DFT results

[r2SCAN] orthorhombic CoOsRe₂ (Cmcm, orthorhombic): shear modulus G = 218 GPa, elastic modulus (E) = 550 GPa
[r2SCAN] tetragonal O₇SrTi₃ (I4̄m2, tetragonal): magnetization M = 0.00 μB per atom
[r2SCAN+rVV10] orthorhombic GeOSe₂Sr (P2₁2₁2₁, orthorhombic): magnetization M = 0.00 μB per atom
[r2SCAN] hexagonal AlCu₃LiO₆Sb (P6₃22, hexagonal): mean atomic volume = 11.0 A^3/atom
[r2SCAN] monoclinic Mn₃PbPd₆ (C2/m, monoclinic), (001) surface plane (remark: on (001), next to Pd): energy barrier for dissociating gaseous H₂S on the surface (r²SCAN) = 0.03 eV, r2SCAN activation energy for dissociation of adsorbed H₂S = 0.31 eV, r2SCAN saddle-point energy for H₂S dissociation = 0.03 eV, r2SCAN dissociative adsorption energy of H₂S (adjacent fragments) = -0.72 eV
[r2SCAN] cubic CCoGe₂Ta₃ (Fd3̄m, cubic) (remark: the magnetic order is undecided): FM stabilisation energy against the most favourable competing order = 3 meV per magnetic atom
[r2SCAN] Cu14Al14TeS27 (Pm), no spin: formation energy = -0.93 eV atom⁻¹
[r2SCAN] orthorhombic Al₂MgN₄Pb₃SnZr₈ (Pmn2₁, orthorhombic): magnetization M = 0.00 μB per atom
[r2SCAN+D4] trigonal GeSb₂Te₄: formation energy = -0.10 eV atom⁻¹; vs measured: formation enthalpy = -79.14 kJ/mol (layered tetradymite-like, 298 K, silver-saturated, extrapolated from 455-505 K, EMF of galvanic cells)
[r2SCAN] cubic Al₃GePd₄ (Im3̄m, cubic): density = 8.35 g cm⁻³, decomposition energy ΔEd (compound minus competing phases) = 121 meV/atom, cohesive energy of the solid = 4.56 eV atom⁻¹, D(EF) = 0.28 per eV per atom
[PBEsol] hexagonal GeMgPt (P6̄2m, hexagonal), (112̄1) surface plane: γ_surf = 1.06 J/m2
[r2SCAN] Zr2PbN (P63/mmc), (10-12) surface: γ_surf = 1.28 J/m2
[r2SCAN] hexagonal AlIrO₃ (P6₃/mmc, hexagonal), (0001) surface plane: ionization energy = 5.37 eV
[r2SCAN] tetragonal Au₄Mn₅Rh₄Sn (P4/nmm, tetragonal): maximum local moment m_max = 4.07 Bohr magnetons, spontaneous magnetization = 0.26 T, absolute DOS spin polarization at EF = 12 %, FM stabilisation energy against the most favourable competing order = -9 meV per magnetic atom
[PBEsol] ZrCuGe (I4/mmm): shear modulus G = 87 GPa, elastic modulus (E) = 219 GPa
[r2SCAN] rhombohedral AgB₈Hf₂In₅O₂₄ (R3̄, rhombohedral): formation energy = -2.47 eV atom⁻¹